First-principles data

At the TPSS level, a sheet of WMoS4 (+3% uniaxial strain in its plane, at right angles to a shortest lattice vector) shows an electron affinity of 4.19 eV.

According to PBE+D3(BJ), BiSb₃Te₆ (Cm) has a formation energy of -0.15 eV per atom.

According to DFT-PBEsol, Na₃SbS₄ (I4̄3m) (uniaxially strained by +2% along [111], zero transverse strain) (remark: without LO-TO splitting) has a highest zone-center phonon of 369 cm⁻¹.

At the PBE+D2 level, MnCo7 (Cmm2) shows a density of states within about 0.2 eV of the Fermi level of 1.106 states/eV per atom, a spin polarisation near the Fermi level of -41.18 % and a largest spin moment on one atom of 2.652 μB.

At the DFT-PBEsol level, Hf₂ZrTiO₈ (P4̄2m) ((001) plane strained biaxially by -2.4%) shows an energy relative to the unstrained cell of 19.54 meV/atom and a mean in-plane stress, positive in tension of -12.41 GPa.

At the DFT-PBE level, wurtzite GaN shows a density of 5.897 g/cm³, a mean distance to the nearest neighbour of 1.969 Å, a lattice constant a of 3.221 Å, a lattice constant c of 5.247 Å and a mean distance from the Ga site to its 4 nearest neighbours of 1.971 Å. Experimentally, GaN (P63mc) has a density of 6.1 g/cm³ (298 K) and a = 3.19, c = 5.189 Å (wurtzite, 298 K).

At the DFT (LDA) level, D022 VAl3 (I4/mmm) (+2.4% biaxial strain in the (001) plane) shows a computed band gap of 0.00 eV.

At the DFT-PBE level, stishovite (SiO₂) shows a formation energy of -2.59 eV per atom. Experiment gives it a formation enthalpy of -874.4 kJ/mol, or -3.0207 eV/atom (stishovite, 298 K).

According to DFT-HSE06, Pb₂ScTaO₆ (P4/mmm) has a computed smallest direct gap of 3.169 eV.

At the DFT-PBE level, cubic perovskite SrNbO₃ (under biaxial strain of +1% in the (001) plane, other dimensions fixed) shows a density of states within about 0.2 eV of the Fermi level of 0.259 states/eV per atom, an energy relative to the unstrained cell of 3.054 meV/atom and a mean in-plane stress, positive in tension of 3.934 GPa.

According to PET-MAD-S 1.6 (machine-learned potential), TaNb₇N₈ (Fmm2) (remark: without LO-TO splitting) has a highest zone-center phonon of 727 cm⁻¹.

According to HSEsol, ZrMoS₂ (Pmm2) has a computed band gap of 0.00 eV.

At the PET-OMat-S (machine-learned potential) level, Cd2Zn2S3Se (P3m1) shows a formation energy of -0.69 eV per atom.

According to PBE+D3, In₂Ga₂Sb₃P (R3m) ((0001) plane strained biaxially by -1%) has a volume of 30.0 Å³ per atom.

According to WC, Li₂NbSe₂ (P4̄m2) has a density of states within about 0.2 eV of the Fermi level of 1.058 states/eV per atom.

At the PW91 level, Cd₃S₂Se (P3m1) shows a volume of 27.3 Å³ per atom.

At the HSE03 level, Mg₂GeZnO₄ (P4/mmm) shows a computed band gap of 0.00 eV.

At the MACE-MPA-0 (machine-learned potential) level, EuBaTi2O6 (P4/mmm) shows a formation energy of -3.26 eV per atom.

According to HSE06@PBE, GeSi₂N₄ (P2₁/m) ((001) plane strained biaxially by -1.6%) has a computed smallest direct gap of 5.236 eV.

At the DFT-PBEsol level, NbMoN₂ (P6̄m2) shows a volume of 10.3 Å³ per atom.

At the PET-OMat-S (machine-learned potential) level, K₃NaAg₈ (P3m1) shows a bulk modulus of 31 GPa.

According to DFT-r2SCAN, Zr2WMo3N6 (P3m1) (-1% biaxial strain in the (11-20) plane) has a volume of 10.6 Å³ per atom.

According to DFT-PBE, Zn2TeSe (P-4m2) has a lattice constant a of 4.220 Å, a lattice constant c of 5.945 Å, a density of 5.292 g/cm³, a mean distance to the nearest neighbour of 2.552 Å, a shortest distance from Se to its first shell of neighbours of 2.522 Å and a longest distance from Se to its first shell of neighbours of 2.522 Å.

At the DFT (LDA) level, Ge₂SbScS₅ (P3m1) shows a hole mass (harmonic mean over directions) of 0.513 m_e.